β-Si3N4 (P63/m), interstitial P by HSE06 hybrid DFT (remark: a lower state may be missing; the host's gap may be too narrow; this method missed its lab check) → (−1/−3) transition level above the valence band 4.22 eV, (−1/−3) transition level below the conduction band 1.55 eV
CCN* → C2* + N* on Ru(10-15) by rev-vdW-DF2 → transition-state C–N bond length for the bond being broken 1.90 Å, absolute value of the transition-state imaginary frequency, frozen slab 531 1/cm, q_ads(TS), net Bader charge -1.41 e, ZPE correction to Ea,fwd -0.05 eV
AlN(0001) surface terminated by NH₂ on three quarters of the top Al and by NH₃ on the remaining quarter, butanal adsorbed, 1.00 nm² cell, gas at 10 Pa by transition-state theory on ωB97M-V//r2SCAN+rVV10 (remark: not checked against measurements; a lower, reacted state exists; the polar slab has an unscreened field) → log10 of the equilibrium fractional coverage by the intact molecule at 250 °C, ignoring reactions -7.8
gas-phase electron-impact dissociative ionization e + LaCl₃(AsH₃) → LaCl₂(AsH₃)⁺ + Cl + 2e by ωB97M-V//ωB97X-D3(BJ) (remark: not checked against measurements) → thermodynamic energy threshold E_thr at 0 K 10.83 eV
complex of W_Mo and a nearby H adatom in unsupported monolayer 2H-MoSe₂ by HSE06 hybrid DFT (remark: the same atoms are lower as another defect; such values missed their lab check) → (+1/0) donor level above the valence band 0.89 eV, donor ionization energy (+1/0) 1.09 eV, vacuum-aligned ε(+1/0) -4.83 eV, acceptor ionization energy (0/−1) 1.77 eV, (0/−1) acceptor level below the conduction band 0.21 eV, vacuum-aligned ε(0/-1) -3.96 eV
clean Mo(110) surface, triethylaluminium adsorbed on a full inhibitor layer of aniline (bound by aniline → C6H6N* + ½ H2; 2.6 per nm²), 1.54 nm² cell by rev-vdW-DF2//r2SCAN+rVV10 (remark: not checked against measurements) → energy of molecular adsorption, with negative values meaning bound -0.90 eV
alpha-quartz silicon(IV) oxide (P3₂21), C-on-Si substitution by r2SCAN with HSE06 band edges + a polaron self-interaction correction → ZPL energy for electron capture by the +1 charge state 5.78 eV, Franck–Condon shift for electron capture at charge +1 2.75 eV, mean phonon energy ħω for electron capture at q = +1 60 meV, lower bound on the HR factor for electron capture at charge +1 45.8, classical energy barrier to non-radiative electron capture by the defect in charge state +1 0.83 eV, spectral width of the emission at room temperature (e⁻ capture, initial q = +1) 1.06 eV
bare a-InGaZnO₄ surface, surface Zn atom (bonded to 3 O, and to O of the adsorbate; 1.6 Å below the adsorbate-free surface's top heavy atom) beside intact adsorbed EtOH, coverage 0.86 per nm² by PBEsol ΔSCF on r2SCAN+rVV10 geometries (remark: its lab check passed, but had no case like this; one small patch, and a learned potential made the glass; its calibration, in a metal, may not carry over) → Zn 2p3/2 core-electron binding energy (CEBE) from the adsorbate-free substrate's vacuum level on a scale anchored to one measured line 1027.34 eV
clean Ir(111) surface, surface Ir atom (bonded to 9 Ir, and to C of the adsorbate; 0.1 Å above the adsorbate-free surface's top heavy atom; one of 3 alike) beside intact adsorbed CF, coverage 0.98 per nm² by r2SCAN on r2SCAN+rVV10 geometries → Ir Bader charge (ground state) 0.05 e, Bader charge of Ir with the core hole (hole charge included) -0.11 e
the gas-phase oxidative addition Pt(CH3)2(cod) + H2 → PtH2(CH3)2(cod), cod: 1,5-cyclooctadiene by PBE0-D3(BJ)//ωB97X-D3(BJ) (remark: the same calculation in ωB97M-V missed its lab check on transition metals' reaction enthalpies; the path may end in a higher isomer of the product) → H(products) − H(reactants) at 298 K 58.6 kJ mol⁻¹
TiAl (P4/mmm), antisite disorder, long-range order parameter 0.75, where 1 is ordered and 0 random, atoms at rest, averaged over directions by LDA + Kubo-Greenwood on PBEsol geometries (remark: not checked against measurements) → electrical resistivity in the T → 0 limit 128 μΩ cm
CH₃C(CH₂)(CH₃)N(a) → CH₃C(CH₃)N(a) + CH₂(a) at the Al-terminated Al₃Ta(110) surface by r2SCAN+rVV10//rev-vdW-DF2 (remark: the same calculation in rev-vdW-DF2 missed its lab check) → barrier height from the adsorbed reactant to the transition state 0.86 eV
gas-phase reaction RhHF2 → RhF + HF by CCSD(T)//PBE0-D3(BJ) (remark: not checked against measurements; a large T1 diagnostic; the program warned about an electronic state) → single-step enthalpy barrier at 298 K 45.9 kJ mol⁻¹
Sb lattice diffusion in face-centred cubic Cu by DFT (PBEsol) (remark: the same calculation in r2SCAN missed its lab check) → total activation energy for diffusion 1.73 eV
tetragonal (P42/nmc) Hf₀.₅Zr₀.₅O₂ co-doped with Al on 6.25% and Gd on 6.25% of the cation sites, with compensating vacancies on 3.12% of the O sites, stress-free, one quasi-random Hf14Zr14Al2Gd2O62 cell by r2SCAN+rVV10 (remark: the tetragonal cell is distorted, and is tetragonal only on average) → effective coordination number around Al 4.3, mean Al bond length 1.829 Å, effective coordination number around Hf 6.7, mean Hf bond length 2.133 Å, effective coordination number around Zr 6.5, mean Zr bond length 2.142 Å
the reaction CC(O)CHC(C)O* → CC(O)CHCO* + C* on Rh(211) by RPBE//rev-vdW-DF2 (remark: a much lower path may exist) → barrier height from the adsorbed reactant to the transition state 1.20 eV
single layer of SnS-type SnSe, lowest form kept from a search in a 2×2 cell, on the polar form's lattice, space group Pmn21 by r2SCAN+rVV10 (remark: not checked against measurements; only roughly relaxed, and may have returned to the polar or another known form) → E − E_polar 0.00 meV per 4-atom cell, magnitude of the electrostatic potential step across it 0.000 V, vertical distance between the topmost and bottommost atoms 2.93 Å
zinc blende Ge₀.₅Si₀.₅ (F-43m), O interstitial by r2SCAN meta-GGA → dNN(O–Si) at q = 0 1.62 Å
reaction [MoO₄]²⁻ + C₃H₆O₃ ⇌ [MoO₃(C₃H₄O₃)]²⁻ + H₂O in aqueous solution, ligand, in any protonation state: L-lactate by ωB97M-V/SMD//B3LYP-D4 with no outer waters (remark: not checked against measurements, and ωB97M-V/SMD's mean absolute error on binding constants is 8.1 log units) → decimal logarithm of the equilibrium constant K at 25 °C 6.1, standard Gibbs energy of reaction (ΔrG°) at 25 °C -34.6 kJ mol⁻¹
reaction Ni(iPr-amd)2* → Ni(CH3CH(CH2)NC(CH3)NCH(CH3)CH3)(iPr-amd)* + H* on Al/Ni-terminated NiAl(110) precovered with 2.4 CH3 per nm², 1.64 nm² cell, iPr-amd: N,N'-diisopropylacetamidinate by rev-vdW-DF2 → transition-state C–H bond length for the bond being broken 1.53 Å, absolute value of the transition-state imaginary frequency, frozen slab 964 1/cm, q_ads(TS), net Bader charge -0.70 e, ZPE correction to Ea,fwd -0.19 eV
free-standing ZrO₂ slab (parent phase: polar orthorhombic Pca21, orientation: (100), cation layers: 6), polar axis c, with 1 × (3 O replaced by 2 N) on each face per 26 Å² cell by r2SCAN+rVV10 (remark: not checked against measurements) → distance between cation planes 1 and 2, counting from the side with the higher vacuum potential 2.450 Å, distance between cation planes 2 and 3, counting from the side with the higher vacuum potential 2.612 Å, distance between cation planes 3 and 4, counting from the side with the higher vacuum potential 2.634 Å, distance between cation planes 4 and 5, counting from the side with the higher vacuum potential 2.613 Å, distance between cation planes 5 and 6, counting from the side with the higher vacuum potential 2.447 Å
am-Ga₂O₃, Ga atom (bonded to 5 O; 3.54 Å from the defect) at interstitial H (charge +1; as a hydroxyl; nearest metals Ga at 2.2 Å, Ga at 2.3 Å, Ga at 2.6 Å, Ga at 2.9 Å and Ga at 2.9 Å) by LAK on r2SCAN geometries (remark: such values missed their lab check; a learned potential made the glass; includes a lasting rearrangement of the glass) → ⁷¹Ga quadrupolar coupling constant C_Q 10.6 MHz
gaseous HfCp2(OH), name: bis(cyclopentadienyl)(hydroxo)hafnium by ωB97M-V//ωB97X-D3(BJ) (remark: not checked against measurements) → vertical ionisation energy (VIE) 5.53 eV, adiabatic ionization energy (AIE) 5.46 eV
isolated system of one neutral neon atom and one neutral osmium atom, lowest electronic state found, the interaction energy over the bare nuclei's repulsion by scalar-relativistic r2SCAN (remark: not checked against measurements) → Coulomb screening function at an internuclear distance of 0.6 Å 0.0332, Coulomb screening function at an internuclear distance of 0.7 Å 0.0220, Coulomb screening function at an internuclear distance of 0.8 Å 0.0150